Si covered by amorphous CaO
functional: r²SCAN with hybrid band edges
remark: a learned potential made the glass; this method failed its lab check
conduction band discontinuity (barrier for electrons): 1.379 eV

Cmc2_1 Sr2Nb2O7(010) contacted by Cmcm Zr3AlN(010)
functional: r²SCAN+rVV10 with HSE06 band edges
remark: this method failed a lab check: a barrier's change between two metals on one substrate
n-type Schottky barrier: 0.01 eV

CuAu(101) on a Si3N4(10−10) (α-silicon nitride structure) substrate
functional: r²SCAN+rVV10 with HSE06 band edges
n-type Schottky barrier: 4.40 eV

GaN covered by amorphous Tm2O3
functional: r²SCAN with hybrid band edges
remark: a learned potential made the glass; this method failed a lab check: barrier for electrons; 4f levels left out
conduction band discontinuity (barrier for electrons): 1.14 eV

Pbca ZnSb(100) contacted by P4/mmm CoPt(100)
functional: r²SCAN+rVV10 with HSE06 band edges
remark: this method failed a lab check: a barrier's change between two metals on one substrate
n-type Schottky barrier: 0.51 eV
p-type Schottky barrier: 0.07 eV

P6/mmm YSi2(10-10) on I4/mmm Bi2O2Se(103)
functional: r²SCAN+rVV10 with HSE06 band edges
remark: this method failed a lab check: a barrier's change between two metals on one substrate
n-type Schottky barrier: -0.09 eV

I41md NbAs(001) on P-3m1 SrMg2N2(10-11)
functional: r²SCAN+rVV10 with HSE06 band edges
remark: this method failed a lab check: a barrier's change between two metals on one substrate
n-type Schottky barrier: 2.40 eV
p-type Schottky barrier: 0.55 eV

Rh(111) on a LaInO3(010) (orthorhombic perovskite structure) substrate
functional: r²SCAN+rVV10 with HSE06 band edges
n-type Schottky barrier: 2.11 eV

Nb2Se3/SiGe(001) metal-semiconductor junction
functional: r²SCAN with HSE06 band edges
remark: this method failed its lab check
n-type Schottky barrier: 0.56 eV
p-type Schottky barrier: 0.48 eV

Pt3Sn(111)–ML BiOI interface
functional: r²SCAN+rVV10 with HSE06 band edges
remark: this method failed a lab check: a barrier's change between two contacts, against spectra
n-type Schottky barrier: -0.053 eV

P4/nmm Ta2Se(001) on Pbca ZnSb(010)
functional: r²SCAN+rVV10 with HSE06 band edges
remark: this method failed a lab check: a barrier's change between two metals on one substrate
n-type Schottky barrier: 0.16 eV
p-type Schottky barrier: 0.42 eV

ML WSe2 covered by amorphous Hf0.2Ti0.8O2
functional: r²SCAN with hybrid band edges
remark: a learned potential made the glass; this method failed its lab check
conduction band discontinuity (barrier for electrons): -0.183 eV